First-principles data

| Crystal | Space group | Functional | Formation energy from the elements [eV/atom] |
|---|---|---|---|
| Ba2HfPoO6 | Fm-3m | HSE06 hybrid DFT | -2.57 |